Computed values

Compound	Case	Functional	Remark	Standard Gibbs energy change (ΔG°, 25 °C) [kJ mol⁻¹]
aqueous conversion of [NbO(C4H4O6)(OH)2]⁻ (distorted octahedral, singlet, ligand bound by 1 alcohol OH and 2 carboxyl O, protonated at alcohol O and coordinated alcohol O) to [NbO(C4H4O6)(OH)2]⁻ (octahedral, singlet, ligand bound by 1 alcohol O and 2 carboxyl O, protonated at alcohol O and carboxyl O)	ligand, in any protonation state: L-tartrate	LC-ωPBE-D3(BJ)/SMD//B3LYP-D4 with no outer waters	not checked against measurements	1.3
aqueous conversion of [Cu(C3H5O3)(H2O)4]⁺ (octahedral, doublet, ligand bound by 1 alcohol OH and 1 carboxyl O, protonated at coordinated alcohol O) to [Cu(C3H5O3)(H2O)2]⁺ (square planar, doublet, ligand bound by 1 alcohol OH and 1 carboxyl O, protonated at coordinated alcohol O)	balanced by liquid water; ligand, in any protonation state: L-lactate	r2SCAN-D4/SMD//B3LYP-D4 with no outer waters	not checked against measurements	9.0
aqueous conversion of [Ti(C6H7O7)(OH)(H2O)3]²⁺ (distorted octahedral, singlet, ligand bound by 1 alcohol O and 1 carboxyl O, protonated at carboxyl O ×3) to [Ti(C6H7O7)(OH)(H2O)4]²⁺ (octahedral, singlet, ligand bound by 1 alcohol O, protonated at carboxyl O ×3)	balanced by liquid water; ligand, in any protonation state: citrate	LC-ωPBE-D3(BJ)/SMD//B3LYP-D4 with no outer waters	not checked against measurements	35.2
the aqueous conversion of [MoO2(PO4)(OH)(H2O)]²⁻ (distorted octahedral, singlet, ligand bound by 2 phosphoryl O) to [MoO3(HPO4)]²⁻ (tetrahedral, singlet, ligand bound by 1 phosphoryl O, protonated at phosphoryl O)	balanced by liquid water; ligand, in any protonation state: phosphate	r2SCAN-D4/SMD//B3LYP-D4 with no outer waters	not checked against measurements	-8.6
aqueous conversion of [TaO(C4H5O4)(OH)2(H2O)2] (distorted octahedral, singlet, ligand bound by 1 carboxyl O, protonated at carboxyl O) to [Ta(C4H5O4)(OH)4] (octahedral, singlet, ligand bound by 2 carboxyl O, protonated at carboxyl O)	balanced by liquid water; ligand, in any protonation state: succinate	ωB97M-V/SMD//B3LYP-D4 with no outer waters	not checked against measurements	1.7
aqueous conversion of [CoCl5(H2O)]²⁻ (octahedral, singlet) to [CoCl5]²⁻ (trigonal bipyramidal, quintet)	water gained or lost referenced to the liquid	ωB97M-V/SMD//B3LYP-D4 with 12 explicit outer waters and a learned potential's vibrations	not checked against measurements; unsure by about 10 kJ/mol; a species may have a lower form; a closed shell was kept, though an open one is lower	17.0
aqueous conversion of [WO(O2)2(H2O)2] (distorted pentagonal bipyramidal, singlet, ligand bound by 4 O) to [WO(HO2)(O2)(OH)(H2O)2] (pentagonal bipyramidal, singlet, ligand bound by 3 O, protonated at O)	balanced by liquid water; ligand, in any protonation state: peroxide	LC-ωPBE-D3(BJ)/SMD//B3LYP-D4 with no outer waters	not checked against measurements	26.5
aqueous conversion of [Ti(C2O4)(OH)(H2O)3]⁺ (distorted octahedral, singlet, ligand bound by 2 carboxyl O) to [TiO(C2HO4)(H2O)4]⁺ (octahedral, singlet, ligand bound by 1 carboxyl O, protonated at carboxyl O)	balanced by liquid water; ligand, in any protonation state: oxalate	LC-ωPBE-D3(BJ)/SMD//B3LYP-D4 with no outer waters	not checked against measurements	5.4